According to optB88-vdW, W₃MoAl₂C₂ (space group #156) (on the lattice of Nb3MoAl2C2) has a density of states within about 0.2 eV of the Fermi level of 0.684 states/eV per atom.

According to hybrid DFT (HSE06), Sc₃InO (space group #221) has a density of states within about 0.2 eV of the Fermi level of 0.528 states/eV per atom.

According to DFT (r2SCAN), Y₂PtAl (space group #38) (on the lattice of La2PtAl) has a density of states within about 0.2 eV of the Fermi level of 0.930 states/eV per atom, a mean Fermi velocity of 3.283 10⁵ m/s, a Drude plasma energy (mean over directions) of 3.494 eV and a resistivity times mean free path, ρλ (mean over directions) of 15.93 10⁻¹⁶ Ω m².

According to optB86b-vdW, BaSrPt₂Ge₆ (space group #38) (-1% uniaxial strain along [001]) has a density of states within about 0.2 eV of the Fermi level of 0.327 states/eV per atom.

According to MS0, YCu₂Ga₃ (space group #191) has a density of states within about 0.2 eV of the Fermi level of 0.263 states/eV per atom.

At the HISS+SOC level, MgV₃N (space group #221) (remark: doubtful: the cells may be in different spin or electronic states, so their differences needn't come from the stated change) shows a density of states within about 0.2 eV of the Fermi level of 0.514 states/eV per atom.

According to r²SCAN+rVV10+SOC, TaNbCu₃Al₃ (space group #99) has a density of states within about 0.2 eV of the Fermi level of 0.473 states/eV per atom.

According to hybrid DFT (HSE06), Sc₃Rh₂Pt (space group #123) (remark: doubtful) has a density of states within about 0.2 eV of the Fermi level of 0.402 states/eV per atom.

According to hybrid DFT (HSE06), TiNi₂ (space group #227) (-1.6% uniaxial strain along [001]) has a density of states within about 0.2 eV of the Fermi level of 0.544 states/eV per atom, an energy relative to the unstrained cell of 2.306 meV/atom and a uniaxial stress, positive in tension of -3.800 GPa.

According to DFT (PBEsol), PbTe₂ (space group #140) has a density of states within about 0.2 eV of the Fermi level of 0.195 states/eV per atom, a shear modulus (Hill average) of 17.09 GPa, a Young's modulus (Hill average) of 45.50 GPa, an elastic constant C11 of 63.02 GPa, an elastic constant C12 of 48.83 GPa and an elastic constant C13 of 33.26 GPa.

At the AM05 level, Zr₂AgAl (space group #123) shows a density of states within about 0.2 eV of the Fermi level of 0.794 states/eV per atom and a mean Fermi velocity of 3.635 10⁵ m/s.

According to LDA (VWN), YPt₅Te (space group #123) has a density of states within about 0.2 eV of the Fermi level of 0.450 states/eV per atom.

At the rVV10 level, TiVS₂Se₂ (space group #164) shows a density of states within about 0.2 eV of the Fermi level of 0.408 states/eV per atom, a spin polarisation near the Fermi level of 10.30 %, a shear modulus (Hill average) of 26.79 GPa, a Young's modulus (Hill average) of 65.76 GPa, an elastic constant C11 of 120.0 GPa and an elastic constant C12 of 22.75 GPa.

According to DFT (r2SCAN), Pt₂Pd₂Zn (space group #71) has a density of states within about 0.2 eV of the Fermi level of 0.947 states/eV per atom.

According to DFT (PBEsol), beta-Sn (space group I41/amd) (-1.2% biaxial strain in the (100) plane) has a density of states within about 0.2 eV of the Fermi level of 0.461 states/eV per atom, a mean Fermi velocity of 13.00 10⁵ m/s, a Drude plasma energy (mean over directions) of 9.314 eV, a resistivity times mean free path, ρλ (mean over directions) of 8.026 10⁻¹⁶ Ω m², an energy relative to the unstrained cell of 0.572 meV/atom and a mean in-plane stress, positive in tension of -0.779 GPa.

At the N12 level, CaMg₂Ag₂ (space group #139) (+2% biaxial strain in the (100) plane) shows a density of states within about 0.2 eV of the Fermi level of 0.510 states/eV per atom, an energy relative to the unstrained cell of 2.146 meV/atom and a mean in-plane stress, positive in tension of 0.580 GPa.